Computed values

Within GGA-PBEsol, KCuO (space group #139) (+3% biaxial strain in the (001) plane, other dimensions held) (remark: without LO-TO splitting) is found to have a highest Γ-point phonon frequency of 582 1/cm.
Within GGA-PBEsol, AgHf2Ti (space group P4/mmm) is found to have a lowest q = 0 optical phonon frequency ν_opt (minus sign if imaginary) of 90.89 1/cm.
SnV₃CGe₃ (space group #156) (on the lattice of SnSi3CGe3) was studied in r²SCAN, where its magnetic moment per atom equals 0.38 μB per atom.
CoCuAl (space group #107) (-1.2% uniaxial strain along [110]) was studied in HISS, where its DOS near EF (about ±0.2 eV) equals 0.261 states/eV per atom and its mean Fermi velocity ⟨vF⟩ equals 7.990 10⁵ m/s.
CdSiGeO₅ (space group #15) was studied in GGA-PBEsol, where its lowest q = 0 optical phonon frequency ν_opt (minus sign if imaginary) equals 16.14 1/cm, its average high-frequency dielectric constant equals 4.047 and its isotropically averaged refractive index n(λ → ∞) equals 2.012.
KClF₂ (space group #12) was studied in PET-MAD-S 1.6+D3(BJ) (machine-learned potential) (remark: doubtful: it relaxed to a cell whose proportions differ from the given one's by over 8%), where its Hill-averaged shear modulus GH equals 8.93 GPa, its Young's modulus (Voigt–Reuss–Hill average) equals 23.26 GPa, its νH equals 0.302, its polycrystalline longitudinal sound velocity equals 3.695 km s⁻¹, its shear sound speed (polycrystalline) equals 1.969 km s⁻¹ and its Debye temperature from elastic constants equals 240.2 K.
RhPtNiAl3 (space group P4mm) was studied in GGA-PBEsol, where its formation enthalpy equals -0.89 eV per atom.
Within MACE-MPA-0 (machine-learned potential), Ca₂Cu₃Sb (space group #166) (remark: doubtful: it relaxed to a cell whose proportions differ from the given one's by over 8%) is found to have a formation enthalpy of -0.25 eV per atom.
Within HSE, LaGaOSeS (space group #11) is found to have a Hill-averaged shear modulus GH of 36.20 GPa, a Young's modulus (Voigt–Reuss–Hill average) of 94.04 GPa, a maximum zone-centre phonon frequency ω_max of the modelled cell of 689.8 1/cm, a ΔH_mix relative to LaGaOS₂ (Pbcm) and LaGaOSe₂ (Pbcm) of 7.842 meV atom⁻¹, a νH of 0.299 and a polycrystalline longitudinal sound velocity of 4.684 km s⁻¹.
magnesite (MgCO₃) (-1.5% biaxial strain in the (0001) plane) was studied in GGA-PBEsol, where its calculated direct band gap equals 5.548 eV.
Within DFT-LDA, ZrCuIn (space group #194) is found to have a calculated band gap of 0.00 eV.
ordered Cd₀.₂₅Zn₀.₇₅Se₀.₂₅Te₀.₇₅ (space group #38) was studied in r²SCAN, where its theoretical density equals 5.587 g/cm^3, its mean NN distance equals 2.579 Å, its unit cell dimension a equals 4.331 Å, its lattice constant b equals 8.633 Å, its c lattice constant equals 12.25 Å and its average nearest-neighbor distance at the 4-coordinate Zn site equals 2.621 Å.
Ca₃YLu₂Rh₆ (space group #65) was studied in PET-OMAD-S (machine-learned potential), where its shear sound speed (polycrystalline) equals 2.049 km s⁻¹ and its Debye temperature from elastic constants equals 256.5 K.
Within HSE, BaLaRu₂Ge₂ (space group #99) is found to have a lowest q = 0 optical phonon frequency ν_opt (minus sign if imaginary) of 77.32 1/cm.
LiIrTe₂ (space group #194) was studied in vdW-DF3-opt2, where its lowest q = 0 optical phonon frequency ν_opt (minus sign if imaginary) equals -33.74 1/cm.
B₃As₂Sb (space group #44) (+3% uniaxial strain along [010], other dimensions held) was studied in MACE-MPA-0 (machine-learned potential), where its elastic strain energy equals 9.986 meV atom⁻¹ and its uniaxial tensile stress (negative in compression) equals 6.702 GPa.